First-principles data

## amorphous oxide of In and Ga in the atomic ratio 1:2, Ga atom (bonded to 5 O; 3.54 Å from the defect) at an O vacancy (charge 0; the missing O was bonded to 3 Ga; nearest metals Ga at 1.6 Å, Ga at 1.7 Å, Ga at 2.3 Å, Ga at 2.9 Å and Ga at 3.1 Å)
DFT-r2SCAN results
remark: not checked against measurements; a learned potential made the glass; with the core hole its sign may differ
Ga 1s XPS binding energy shift (initial-state approximation) referenced to the mean of all Ga sites in the defect-free film: 0.03 eV
initial-state gallium 1s core-electron binding energy minus that of the same atom without the defect: -0.07 eV

## gaseous BH2Me, name: methylborane
binary-encounter-Bethe (BEB) theory on G0W0 levels//ωB97X-D3(BJ) results
remark: not checked against measurements
electron energy E_max at peak ionization cross section: 70 eV

## amorphous mixed oxide of indium, gallium and zinc in the atomic proportions 5:1:6, O atom (bonded to 1 In and 3 Zn; 2.73 Å from the defect) at an O vacancy holding two H (charge 0; as two H on metals; the missing O was bonded to 4 Zn; nearest metals Zn at 1.9 Å, Zn at 1.9 Å, Zn at 1.9 Å, Zn at 2.2 Å and Ga at 3.5 Å)
DFT-r2SCAN results
remark: not checked against measurements; a learned potential made the glass; with the core hole its sign may differ
O 1s XPS binding energy shift (initial-state approximation) referenced to the mean of all O sites in the defect-free film: 0.11 eV
initial-state oxygen 1s core-electron binding energy minus that of the same atom without the defect: -0.31 eV

## amorphous mixed oxide of indium, gallium and zinc in the atomic proportions 3:2:1, In atom (bonded to 5 O; 3.83 Å from the defect) at an O vacancy holding two H (charge 0; as two H on metals; the missing O was bonded to 3 In and 1 Ga; nearest metals In at 2.1 Å, Ga at 2.2 Å, In at 2.4 Å, In at 2.4 Å and Ga at 3.7 Å)
HSE06 on r2SCAN geometries results
remark: such values missed their lab check, which had only other elements; a learned potential made the glass
C_Q(¹¹⁵In): 86 MHz

## monoclinic HfO₂, complex of Si incorporated on the Hf sublattice and the Li interstitial, charge 0, spin 1/2, about C1 symmetry, nucleus: O with 1 Si at 1.67 Å and 2 Hf at 2.14 to 2.15 Å, 1.67 Å from the atom with the most spin
DFT-HSE06 results
remark: this charge is never the stable one
a_iso(¹⁷O): -28.2 MHz
A_dip(¹⁷O) (A∥ = A_iso + 2A_dip): -8.77 MHz
¹⁷O NQCC: 2.76 MHz
asymmetry parameter η: 0.66
N↑ − N↓ in the atom's Voronoi cell: 0.049 electrons
s-orbital spin population in the atom's PAW sphere: 0.003 electrons

## antiferrodistortive SrTiO₃, vanadium incorporated on the Ti sublattice, charge 0, spin 1/2, about C1 symmetry, nucleus: O with 1 Ti at 1.89 Å, 1 V at 2.02 Å and 2 Sr at 2.69 to 2.70 Å, 2.02 Å from the atom with the most spin
DFT-HSE06 results
remark: some of the distortion may be the host's own
oxygen-17 hyperfine interaction tensor eigenvalue closest to zero: 0.82 MHz
intermediate-magnitude principal value of the ¹⁷O hyperfine tensor: 2.09 MHz
¹⁷O HFC principal value Aii (greatest in magnitude): 2.13 MHz
A_iso^core(¹⁷O): -1.71 MHz

## (101)-oriented alpha-cristobalite SiO₂ with 4.9 Q3 Si-OH surface sites per nm², band of the Si-O stretch of OH bonded to Ru and Si (one mode per cell) at the reacting site after the step O-Ru(C5H5)* + H2O → O-Ru(OH)* + CpH (earlier: RuCp2 binds at O-H and loses Cp as CpH), cell area 1.6 nm²
rev-vdW-DF2 results
remark: not checked against measurements; the product may have lower forms
IR band intensity per simulation cell (electric field along the surface normal): 11 km/mol

## Mo₃Si [Pm3̄n, no. 223], nitrogen trapped by the silicon vacancy, N coordinated to 4 Mo, one Mo atom shifted from its own site onto the Si sublattice
PBEsol on rescaled r2SCAN geometries results
remark: not checked against measurements
vacancy trapping energy of interstitial nitrogen neglecting zero-point energy (positive when trapping is favorable): 2.18 eV
vacancy trap binding energy for the nitrogen interstitial (attraction positive, r2SCAN ZPVE included): 2.20 eV

## monolayer Cl-terminated Ge(111) (one Cl per top Ge atom) after uptake of a further 3.2 Cl atoms per nm², removal of one surface atom as GeCl3(g), 1.25 nm² surface cell
HSE06//r2SCAN+rVV10 results
remark: not checked against measurements; a rebuilt layer, which a real surface needn't reach; an upper bound
energy required for removal at the least strongly held site found, any ligands being taken from the surface: 2.17 eV

## oxygen vacancy near the a-Al₂O₃/a-SiO₂ interface, 6.1 Å into the amorphous SiO2 from interface 1, total charge 0, reaction: among the atoms of Si-Si + H2O, a step that breaks O-H and forms Si-H
HISS results
remark: one path at one site in one model; may include a change elsewhere in the stack; the start is hardly a minimum; not checked against measurements
ΔE = E_final − E_initial: -3.74 eV

## HfF₄(100), ligand transfer F* + SnCl4 → Cl* + SnFCl3, which hands Cl to a top Hf atom (originally bonded to 6 F), 1.52 nm² surface cell
r2SCAN+rVV10 results
new Cl–Hf bond length in the product: 2.30 Å

## gas-phase ligand exchange between VCl₄ and AlI₃ to form VCl₃I and AlClI₂
PW6B95-D3(BJ)//ωB97X-D3(BJ) results
remark: not checked against measurements
298 K reaction enthalpy: -9.2 kJ/mol

## Mo(N(CH3)2)4 adsorbed on Mo(321) precovered with 10.8 NH per nm², surface cell area 1.67 nm²
optB88-vdW//rev-vdW-DF2 results
remark: the same calculation in rev-vdW-DF2 missed its lab check on clean surfaces
Ead (negative = bound): -0.89 eV

## ordered AlSb₀.₁₂₅As₀.₈₇₅ [F4̄3m, no. 216], N incorporated on the As sublattice, site 24g of an ordered alloy, 4 Al neighbours, ⟨d⟩ = 2.47 Å
DD-RSH-CAM results
distance between N and its nearest neighbor Al in the 0 charge state: 2.01 Å
nitrogen displacement from the lattice site in the 0 charge state: 0.01 Å

## Cu(100) (clean surface), adsorbed product of the step NH3 → NH2* + H* (NH3 dissociates at a bond to H), adsorption density 0.99 nm⁻²
r2SCAN on r2SCAN+rVV10 geometries results
remark: the product may have lower forms
surface work function in the presence of the adsorbate: 4.31 eV

## Si–N bond scission in aqueous SiF₃-NHSi(CH₃)₃, a molecular model of SiCN, by H2O with the aid of H₃PO₄, 3 extra explicit H2O, [etchant] = 1 M, associative pathway
ωB97M-V/SMD//B3LYP-D4 results
remark: this method missed its lab check; the change with temperature is unreliable; ωB97M-V's Si-N barriers are far below those from measured etch rates
largest free energy barrier at 80 °C measured from the reactants or any preceding minimum: 59.7 kJ/mol
log10 of the Eyring rate constant per bond (s⁻¹) at 80 °C and 1 M etchant: 4.0
largest free energy barrier at 160 °C measured from the reactants or any preceding minimum: 61.0 kJ/mol
log10 of the Eyring rate constant per bond (s⁻¹) at 160 °C and 1 M etchant: 5.6